First-principles data

With RPBE on r2SCAN geometries, we obtain for Co on Si's site in Mo3Si (space group Pm-3n) a Co site moment, m(Co) of 0.88 μB.
Calculations on the Co impurity on the (111) surface of Ir (space group Fm-3m) (stepped (332) slab, no reconstruction, step type: B (close-packed, triangular microfacet), terrace width: 12.5 Å, coverage: 1 Co per 8.1 Å of step, adatom site: terrace hcp) with PBEsol yield a Co site moment, m(Co) of 1.8 μB.
With RPBE on r2SCAN geometries, we obtain for Co on Si's site in ZrSi2 (space group Cmcm) (the lowest of the inequivalent sites) a Co site moment, m(Co) of 0.59 μB.
Calculations on Co migration by the vacancy mechanism in RhSi (space group Pnma) (on Rh's site, paired with a vacancy of Rh, axes b < a < c) with PBEsol on r2SCAN geometries yield a μ(Co) in the lowest-energy state of 0.23 μB.